DFT results

Within HSE06, Mg2Zn3Se4Te (R3m) (-2.4% uniaxial strain along [1-100]) is found to have an average strain perpendicular to the loading direction of 0.723 %. Within r2SCAN+D3(BJ), trigonal SnHf2S2Se4 (P3m1) (-1% [11-20] uniaxial strain) is found to have an average strain perpendicular to the loading direction of 0.209 %. Si2CGe (Pmm2) (-2.25% uniaxial strain along [010]) was studied in PBEsol (remark: doubtful: the k-mesh, or the interpolation on it, may be too coarse), where its average strain perpendicular to the loading direction equals 0.896 %. theta-MnN (I4/mmm) (-1.5% uniaxial strain along [110]) was studied in r²SCAN, where its average strain perpendicular to the loading direction equals 0.433 %. tetragonal ZnMgO2 (P4/mmm) (+0.5% [110] uniaxial strain) was studied in r²SCAN, where its average strain perpendicular to the loading direction equals -0.152 %. Within r²SCAN, stannite HgCu2GeS4 (I-42m) (-2.25% [110] uniaxial strain) is found to have an average strain perpendicular to the loading direction of 0.751 %. Within r2SCAN+D3(BJ), trigonal Pt3SSe2Te3 (P3m1) (+3% [1-100] uniaxial strain) is found to have an average strain perpendicular to the loading direction of -1.537 %. rhombohedral B2AsSb (R3m) (+3% [1-100] uniaxial strain) was studied in r²SCAN, where its average strain perpendicular to the loading direction equals -0.385 %. Within r2SCAN+D3(BJ), rhombohedral NiTe (nickel(II) telluride) (R-3m) (+1% [1-100] uniaxial strain) is found to have an average strain perpendicular to the loading direction of -0.321 %. hexagonal La2O3 (P-3m1) (-1.5% uniaxial strain along [1-100]) was studied in r²SCAN, where its average strain perpendicular to the loading direction equals 0.677 %. Within r²SCAN, trigonal Mg2SrN2 (P-3m1) (+0.75% [1-100] uniaxial strain) is found to have an average strain perpendicular to the loading direction of -0.160 %. rhombohedral Zn3MgS2Se2 (R3m) (+0.5% [0001] uniaxial strain) was studied in r²SCAN, where its average strain perpendicular to the loading direction equals -0.125 %. Within r²SCAN, TiAl3-type InPd3 (+1.5% [110] uniaxial strain) is found to have an average strain perpendicular to the loading direction of -0.570 %. Within r²SCAN, trigonal GeSn2 (P3m1) (+3% [0001] uniaxial strain) is found to have an average strain perpendicular to the loading direction of -0.619 %. Within r²SCAN, tetragonal Pt5PdCo2 (I4/mmm) (+2.4% [001] uniaxial strain) is found to have an average strain perpendicular to the loading direction of -0.801 %. Within r2SCAN+D3(BJ), trigonal SnZr2S2Se4 (P3m1) (-1.2% [11-20] uniaxial strain) is found to have an average strain perpendicular to the loading direction of 0.268 %. chalcopyrite AgAlSe2 (I-42d) (+1% uniaxial strain along [001]) was studied in r²SCAN, where its average strain perpendicular to the loading direction equals -0.399 %. GaAl3SbAs3 (R3m) (-1.2% uniaxial strain along [1-100]) was studied in r²SCAN, where its average strain perpendicular to the loading direction equals 0.286 %. Within r²SCAN, B3N2As (I-4m2) (-2.4% uniaxial strain along [001]) is found to have an average strain perpendicular to the loading direction of 0.528 %. Within r2SCAN+D3(BJ), 1T-hafnium diselenide (P-3m1) (-0.5% [0001] uniaxial strain) is found to have an average strain perpendicular to the loading direction of 0.028 %. Within r2SCAN+D3(BJ), rhombohedral ZrSHCl (R3m) (-2.4% [1-100] uniaxial strain) is found to have an average strain perpendicular to the loading direction of 0.500 %. chalcopyrite MgSiP2 (I-42d) (-2.25% uniaxial strain along [001]) was studied in r²SCAN, where its average strain perpendicular to the loading direction equals 0.822 %. tetragonal Ge3Si (P-4m2) (+1.5% [001] uniaxial strain) was studied in r²SCAN, where its average strain perpendicular to the loading direction equals -0.388 %. Within r²SCAN, rhombohedral Zn3BeS4 (R3m) (+1.6% [1-100] uniaxial strain) is found to have an average strain perpendicular to the loading direction of -0.437 %. tetragonal TaTe4 (tantalum tetratelluride) (P4/mcc) (+1.6% [001] uniaxial strain) was studied in r²SCAN, where its average strain perpendicular to the loading direction equals -0.148 %. trigonal Hg2Cd3MgTe6 (P3m1) (+2.4% [1-100] uniaxial strain) was studied in r²SCAN, where its average strain perpendicular to the loading direction equals -0.798 %. Within PBEsol, Ga3AlN2P2 (P3m1) (-0.75% uniaxial strain along [11-20]) is found to have an average strain perpendicular to the loading direction of 0.221 %. Within HSE06, tetragonal CuLiAuPSe4 (I-4) (+1.5% [001] uniaxial strain) is found to have an average strain perpendicular to the loading direction of -0.530 %. trigonal Sr3SSe2 (P-3m1) (-0.5% [1-100] uniaxial strain) was studied in HSE06, where its average strain perpendicular to the loading direction equals 0.128 %. Within r²SCAN, trigonal BiPtBaO6 (P312) (+0.5% [11-20] uniaxial strain) is found to have an average strain perpendicular to the loading direction of -0.203 %. Within r²SCAN, trigonal AlGaInN3 (P3m1) (+1% [0001] uniaxial strain) is found to have an average strain perpendicular to the loading direction of -0.203 %. Within r²SCAN, MgZnTe2 (P-4m2) (+1.2% uniaxial strain along [001]) is found to have an average strain perpendicular to the loading direction of -0.438 %.